Simulation summary

DFT-PBE predicts that Sr<sub>2</sub>NbTiO<sub>6</sub> (P4/mmm, #123) (+4.5% isotropic strain within the (001) plane) has a density of states within about 0.2 eV of the Fermi energy of 0.234 states/eV per atom. DFT-PBEsol predicts that Pb<sub>2</sub>Si<sub>4</sub>C<sub>3</sub>Ge<sub>3</sub> (P3m1, #156) (fixed Sn<sub>2</sub>Si<sub>4</sub>C<sub>3</sub>Ge<sub>3</sub> cell) has a nearest-neighbor distance averaged over all atoms of 2.134 Å and a first-shell ⟨d⟩ at the Pb site of 2.245 Å. DFT-PBE gives Ti<sub>3</sub>Mo<sub>5</sub>N<sub>8</sub> (Pmm2, #25) a mean atomic volume of 9.9 Å³ per atom. DFT-HSE06 gives CaFBr (P4/nmm) (on the lattice of CaFCl) a calculated minimum vertical band gap of 6.042 eV. DFT-PBEsol predicts that Sr<sub>2</sub>TiMnO<sub>6</sub> (P4/mmm, #123) ([100] axis strained uniaxially by -1%) (remark: not the ground state) has a largest single-site spin moment (m<sub>max</sub>) of 2.683 μ_B, a strain energy of 1.024 meV/atom and a uniaxial stress (tension positive) of -3.004 GPa. PET-OMAD-S+D3(BJ) (machine-learned potential) gives Ga<sub>2</sub>AlN<sub>3</sub> (P3m1, #156) a bulk elastic modulus of 193 GPa. MACE-MPA-0 (machine-learned potential) gives LiLa<sub>2</sub>ZnGa<sub>2</sub> (P-6m2, #187) (remark: doubtful: it relaxed to a cell whose proportions differ from the given one's by over 8%; without LO-TO splitting) a highest-frequency Γ mode without LO–TO splitting of 308 1/cm. PBE+D3(BJ) predicts that TaPtTe<sub>4</sub> (C2/m, #12) (pressurized to 4 GPa) has a unit-cell edge length a of 13.52 Å, a b lattice parameter of 3.736 Å, a cell length c of 6.890 Å, a theoretical density of 10.06 g cm⁻³, a nearest-neighbor distance averaged over all atoms of 2.714 Å and an average Te-site bond length (3 nearest neighbors) of 2.727 Å. PET-OMat-S (machine-learned potential) predicts that Mn<sub>3</sub>FePd<sub>3</sub>Ni (Imm2, #44) (remark: not the ground state) has a min. optical phonon freq. at Γ (imag. as negative) of 106.1 1/cm. PBE+U gives Rb3Mn8O17 (Cm) a largest single-site spin moment (m<sub>max</sub>) of 3.500 μ_B. DFT (LDA) gives WNb<sub>2</sub> (P-3m1, #164) (remark: without LO-TO splitting) a highest-frequency Γ mode without LO–TO splitting of 226 1/cm. HSE06@PBE predicts that Na6S5O (P31m) has a calculated bandgap of 2.08 eV. MACE-MPA-0 (machine-learned potential) gives HfZr3S8 (Pmmm) a mean atomic volume of 20.4 Å³ per atom. Stillinger-Weber (force field) gives CdHgZnS<sub>3</sub> (P3m1, #156) a G<sub>VRH</sub> of 32.72 GPa, a VRH Young's modulus of 85.97 GPa, a single-crystal elastic constant C11 of 127.5 GPa, a single-crystal elastic constant C12 of 53.30 GPa, a single-crystal elastic constant C13 of 50.86 GPa and a single-crystal elastic constant C33 of 127.7 GPa. PW91 gives Zr<sub>2</sub>CN (P3m1, #156) (remark: doubtful: it includes the strain energy of another functional's geometry) an energy relative to the ordered P-3m1 structure of -16.63 meV/atom. DFT-PBE gives Co<sub>4</sub>SnP (P-6m2, #187) a unit-cell edge length a of 4.061 Å, a cell length c of 5.118 Å, a theoretical density of 8.757 g cm⁻³, a nearest-neighbor distance averaged over all atoms of 2.375 Å, a d<sub>min</sub>(Sn–first shell) of 2.344 Å and a longest Sn bond length in the first coordination shell of 2.701 Å.